Q: What does r2SCAN+rVV10 give for a surface Si atom (bonded to 3 Si, and to O of the adsorbate; 3.0 Å below the adsorbate-free surface's top heavy atom; one of 2 alike) beside reacted RuO4 (split into ClO2Ru (with Cl from the slab, on Si) and 2 × O (on Si)) on chlorine-terminated silicon (111) with one chlorine atom on each outermost silicon atom (at a coverage of 0.87/nm²) (remark: other products may be lower)?
A: The shortest bond length Si-Si is 2.31 Å, the longest bond length Si-Si is 2.32 Å and the bond length Si-O (to the adsorbate) is 1.64 Å.